First-principles data

Cl12Nb2Tl5 (C2/m) by r²SCAN+rVV10 → magnetic moment 0.0 μ_B/atom
Ag2AsCuSe4 (I-4) by r²SCAN+rVV10 → silver 4d density of states at the Fermi energy per eV per silver atom 0.005, copper 3d density of states at the Fermi energy per eV per copper atom 0.015, arsenic 4s density of states at the Fermi energy per eV per arsenic atom 0.001, arsenic 4p density of states at the Fermi energy per eV per arsenic atom 0.00, selenium 4p density of states at the Fermi energy per eV per selenium atom 0.012